Computed values

1. a free-standing (-111) film of 5 cation layers cut from monoclinic (P21/c) HfO2, with 4 × (O replaced by NH) on each face per 44 Å² cell: r2SCAN+rVV10 (remark: not checked against measurements) surface stress component parallel to the 6.69 Å lattice vector (positive = tensile) 1.57 N/m, in-plane surface stress normal to the 6.69 Å lattice vector (positive = tensile) 2.09 N/m, abs. shear surface stress (along the 6.69 Å cell axis) 0.54 N/m